Sr$_3$La$_5$Mn$_4$Ta$_4$O$_{24}$(110) surface (P1)
functional: r2SCAN
surface energy γ: 1.03 J m-2

Ba$_4$Ti$_{11}$O$_{26}$ (P1)
functional: r2SCAN
ΔH$_f$: -3.37 eV atom⁻¹

La2SiO5 (P21/c)
functional: HSE06
theoretical energy gap: 6.23 eV
observed: optical gap 4.94 eV (undoped, indirect Tauc plot, diffuse reflectance)

Zr3Ge2C2 (R-3m)
functional: r2SCAN
total magnetic moment per atom: 0.00 μ_B/atom

Cs$_3$Ca$_2$Br$_2$Cl$_5$ (I4/mmm)
functional: r2SCAN+rVV10
crystal density: 3.31 g/cc
energy relative to competing phases: -1 meV per atom
E$_{coh}$ per atom: 3.89 eV atom⁻¹

Mn$_{15}$ReN$_{16}$(001) surface (Im$\bar{3}$m), slab: large
functional: learned potential, on a structure that it relaxed and DFT didn't
ΔE_N* (MLFF energy and relaxation, not DFT-relaxed): -0.44 eV
ΔE_O* (MLFF energy and relaxation, not DFT-relaxed): -0.35 eV
adsorption energy of N relative to that of O from a machine-learned potential, on a structure relaxed with that potential rather than DFT: -0.09 eV

Nb$_{32}$Ge$_{15}$C (Cm)
functional: r2SCAN
ΔH$_f$: -0.47 eV atom⁻¹

Mg5InRhSn11O30 (Cm)
functional: HSE06
ΔH$_f$: -1.82 eV atom⁻¹

Sr$_2$PrSbO$_6$ (P2$_1$/c)
functional: HSE06
remark: 4f levels left out
theoretical direct band gap: 5.66 eV

LiY7Ni7CrF40 (P1)
functional: r2SCAN+U
remark: the magnetic order is undecided
total magnetic moment per atom: 0.00 μ_B/atom

Nb$_2$ZnN (Cmcm)
functional: r2SCAN
volume per atom: 13.6 Å3/atom

Li$_2$Mg$_2$Mo$_3$O$_8$(11$\bar{1}$) surface (Cm)
functional: PBEsol
remark: may be polar
surface energy γ: 1.05 J m-2